First-principles data

According to r²SCAN, quasi-harmonic to first order, BaLaAlO4 (space group P212121) has a r²SCAN orientation-averaged coefficient of linear thermal expansion at room temperature of 10.8 ppm/K, a r2SCAN average linear TEC in the range 300–1000 K of 11.9 ppm/K, a r2SCAN Grüneisen parameter γ at room temperature of 1.63 and an α$_V$ B$_T$ (300 K, r²SCAN) of 3.57 MPa/K.

At the r²SCAN, quasi-harmonic to first order level, AuBe5-type HfNi$_5$ shows a r²SCAN orientation-averaged coefficient of linear thermal expansion at room temperature of 10.32 ppm/K, a r2SCAN average linear TEC in the range 300–1000 K of 10.9 ppm/K, a r2SCAN Grüneisen parameter γ at room temperature of 1.91 and an α$_V$ B$_T$ (300 K, r²SCAN) of 6.18 MPa/K.